DFT results

Within PBEsol ΔSCF on r2SCAN+rVV10 geometries, a surface Ru atom (bonded to 9 Ru, and to Cl of the adsorbate; level with the adsorbate-free surface's top heavy atom; one of 4 alike) beside intact adsorbed TaCl5 on bare Ru(0001) (coverage 0.99 per nm²) (remark: its lab check passed, but had no case like this) is found to have an EB(Ru 3d5/2) (EF = 0, calibrated to one experimental line) of 279.69 eV and a XPS chemical shift of Ru 3d5/2 from the substrate component of -0.30 eV.
A surface Ru atom (bonded to 6 Al and 4 Ru, and to O of the adsorbate; level with the adsorbate-free surface's top heavy atom) beside reacted Si(OEt)4 (split into C6H15O3Si (on Al and Ru) and C2H5O (on Al and Ru)) on clean RuAl(110) surface (coverage 1.00 per nm²) was studied in r2SCAN ΔSCF on r2SCAN+rVV10 geometries (remark: its lab check passed, but had no case like this; its calibration, in a metal, may not carry over; other products may be lower), where its EB(Ru 3d5/2) (EF = 0, calibrated to one experimental line) equals 278.74 eV.